{"formula": "WMoS4", "case": "sheet", "xc": "r2SCAN", "mean in-plane stiffness (2D Young's modulus) [N/m]": 138.8}
{"formula": "indium monoselenide", "case": "ultrathin sheet", "xc": "PBE", "mean in-plane stiffness (2D Young's modulus) [N/m]": 22.91}
{"formula": "antimony(III) telluride", "case": "ultrathin sheet", "xc": "LDA", "mean in-plane stiffness (2D Young's modulus) [N/m]": 60.52}
{"formula": "cupric oxide", "case": "ultrathin sheet", "xc": "PET-OMAD-S (machine-learned potential)", "mean in-plane stiffness (2D Young's modulus) [N/m]": 149.8}
{"formula": "silicon", "case": "ultrathin sheet", "xc": "PET-MAD-S 1.6 (machine-learned potential)", "mean in-plane stiffness (2D Young's modulus) [N/m]": 79.94}
{"formula": "bismuth telluride", "case": "ultrathin sheet", "xc": "PBEsol", "mean in-plane stiffness (2D Young's modulus) [N/m]": 52.03}
{"formula": "tungsten disulfide", "case": "ultrathin sheet", "xc": "r2SCAN", "mean in-plane stiffness (2D Young's modulus) [N/m]": 148.1}
{"formula": "gallium selenide", "case": "ultrathin sheet", "xc": "MACE-MPA-0 (machine-learned potential)", "mean in-plane stiffness (2D Young's modulus) [N/m]": 63.61}
{"formula": "ZrTiP2Cl2", "case": "ultrathin sheet", "xc": "PBEsol", "mean in-plane stiffness (2D Young's modulus) [N/m]": 60.40}
{"formula": "Bi2Se2Te", "case": "ultrathin sheet", "xc": "PET-OMAD-S (machine-learned potential)", "mean in-plane stiffness (2D Young's modulus) [N/m]": 38.47}
{"formula": "WMoSe4", "case": "ultrathin sheet", "xc": "PET-OMat-S+D3(BJ) (machine-learned potential)", "mean in-plane stiffness (2D Young's modulus) [N/m]": 102.5}
{"formula": "Ga3P2N", "case": "ultrathin sheet", "xc": "r2SCAN", "mean in-plane stiffness (2D Young's modulus) [N/m]": 79.94}
{"formula": "WSSe", "case": "ultrathin sheet", "xc": "r2SCAN", "mean in-plane stiffness (2D Young's modulus) [N/m]": 135.9}
{"formula": "MoSe2", "case": "sheet", "xc": "PET-MAD-S 1.6 (machine-learned potential)", "mean in-plane stiffness (2D Young's modulus) [N/m]": 98.58}
{"formula": "Nb2Se3S", "case": "ultrathin sheet", "xc": "CHGNet 0.3.0 (machine-learned potential)", "mean in-plane stiffness (2D Young's modulus) [N/m]": 33.63}
{"formula": "GeBi2SeTe3", "case": "ultrathin sheet", "xc": "PBEsol", "mean in-plane stiffness (2D Young's modulus) [N/m]": 78.54}
{"formula": "tin disulfide", "case": "ultrathin sheet", "xc": "PBEsol", "mean in-plane stiffness (2D Young's modulus) [N/m]": 70.18}
{"formula": "Al2TeSe", "case": "sheet", "xc": "PET-MAD-S 1.6 (machine-learned potential)", "mean in-plane stiffness (2D Young's modulus) [N/m]": 63.49}
{"formula": "platinum diselenide", "case": "ultrathin sheet", "xc": "PBE", "mean in-plane stiffness (2D Young's modulus) [N/m]": 66.16}
{"formula": "molybdenum disulphide", "case": "ultrathin sheet", "xc": "PBEsol", "mean in-plane stiffness (2D Young's modulus) [N/m]": 133.8}
{"formula": "In2Te3", "case": "sheet", "xc": "PET-MAD-S 1.6 (machine-learned potential)", "mean in-plane stiffness (2D Young's modulus) [N/m]": 56.57}
{"formula": "WTe2", "case": "sheet", "xc": "PBEsol", "mean in-plane stiffness (2D Young's modulus) [N/m]": 97.76}
{"formula": "AlSe", "case": "sheet", "xc": "PBEsol", "mean in-plane stiffness (2D Young's modulus) [N/m]": 31.33}
{"formula": "In2SeS", "case": "ultrathin sheet", "xc": "PET-OMAD-S (machine-learned potential)", "mean in-plane stiffness (2D Young's modulus) [N/m]": 47.93}
{"formula": "HfSn2Se6", "case": "ultrathin sheet", "xc": "PBEsol", "mean in-plane stiffness (2D Young's modulus) [N/m]": 50.27}
{"formula": "indium monotelluride", "case": "ultrathin sheet", "xc": "LDA", "mean in-plane stiffness (2D Young's modulus) [N/m]": 46.72}
{"formula": "zinc oxide", "case": "ultrathin sheet", "xc": "LDA", "remark": "doubtful", "mean in-plane stiffness (2D Young's modulus) [N/m]": 61.92}
{"formula": "CdH2O2", "case": "ultrathin sheet", "xc": "PBEsol", "mean in-plane stiffness (2D Young's modulus) [N/m]": 34.98}
{"formula": "cadmium fluoride", "case": "ultrathin sheet", "xc": "PBEsol", "mean in-plane stiffness (2D Young's modulus) [N/m]": 39.32}
{"formula": "WSTe", "case": "ultrathin sheet", "xc": "PBE", "mean in-plane stiffness (2D Young's modulus) [N/m]": 112.1}
{"formula": "PbI2", "case": "sheet", "xc": "vdW-DF-cx", "mean in-plane stiffness (2D Young's modulus) [N/m]": 14.50}
{"formula": "hafnium disulfide", "case": "ultrathin sheet", "xc": "MACE-MPA-0 (machine-learned potential)", "mean in-plane stiffness (2D Young's modulus) [N/m]": 78.82}